{"formula": "gaseous Pt(CO)2(OH2)⁺", "case": "doublet, cation of: aquadicarbonylplatinum", "xc": "ωB97X-D3(BJ)", "remark": "a structure keeps a stray imaginary mode", "highest Hirshfeld spin density on any one CO ligand": 0.13, "Hirshfeld spin population on the aqua ligand": 0.04}
{"formula": "gaseous Mo(CO)4(N2)⁺", "case": "doublet, cation of: tetracarbonyl(dinitrogen)molybdenum", "xc": "ωB97X-D3(BJ)", "highest Hirshfeld spin density on any one CO ligand": 0.09, "Hirshfeld spin population on the dinitrogen ligand": 0.04}
{"formula": "gaseous W(CO)2(NO)", "case": "name: dicarbonyl(nitrosyl)tungsten", "xc": "ωB97X-D3(BJ)", "highest Hirshfeld spin density on any one CO ligand": 0.17, "Hirshfeld spin population on the nitrosyl ligand": 0.41}
{"formula": "gaseous Mo(CO)4(NH3)⁺", "case": "doublet, cation of: amminetetracarbonylmolybdenum", "xc": "ωB97X-D3(BJ)", "highest Hirshfeld spin density on any one CO ligand": 0.12, "net Hirshfeld spin of the NH3 fragment": 0.02}
{"formula": "gaseous W(CO)3(PH3)⁻", "case": "doublet, anion of: tricarbonyl(phosphine)tungsten", "xc": "ωB97X-D3(BJ)", "highest Hirshfeld spin density on any one CO ligand": 0.20, "Hirshfeld spin population on the PH₃ ligand": 0.17}
{"formula": "gaseous RhH(CO)4⁺", "case": "doublet, cation of: tetracarbonylhydridorhodium", "xc": "ωB97X-D3(BJ)", "highest Hirshfeld spin density on any one CO ligand": 0.10}
{"formula": "gaseous Mo(CO)5(PMe3)⁺", "case": "doublet, cation of: pentacarbonyl(trimethylphosphine)molybdenum", "xc": "ωB97X-D3(BJ)", "highest Hirshfeld spin density on any one CO ligand": 0.10, "spin population on PMe₃ (Hirshfeld)": 0.04}
{"formula": "gaseous Ni(CO)3(SMe2)⁺", "case": "doublet, cation of: tricarbonyl(dimethyl sulfide)nickel", "xc": "ωB97X-D3(BJ)", "highest Hirshfeld spin density on any one CO ligand": 0.03, "Hirshfeld spin population on the dimethyl sulfide ligand": 0.06}
{"formula": "gaseous Pt(CO)2(CNMe)⁺", "case": "doublet, cation of: dicarbonyl(methyl isocyanide)platinum", "xc": "ωB97X-D3(BJ)", "highest Hirshfeld spin density on any one CO ligand": 0.11, "Hirshfeld spin population on the methyl isocyanide ligand": 0.08}
{"formula": "gaseous W(CO)4(PH3)⁺", "case": "doublet, cation of: tetracarbonyl(phosphine)tungsten", "xc": "ωB97X-D3(BJ)", "highest Hirshfeld spin density on any one CO ligand": 0.15, "Hirshfeld spin population on the PH₃ ligand": 0.04}
{"formula": "gaseous Fe(CO)3(N2)", "case": "name: tricarbonyl(dinitrogen)iron", "xc": "ωB97X-D3(BJ)", "highest Hirshfeld spin density on any one CO ligand": 0.06, "Hirshfeld spin population on the dinitrogen ligand": 0.12}
{"formula": "gaseous Ni(CO)2(OH2)⁺", "case": "doublet, cation of: aquadicarbonylnickel", "xc": "ωB97X-D3(BJ)", "highest Hirshfeld spin density on any one CO ligand": 0.03, "Hirshfeld spin population on the aqua ligand": 0.03}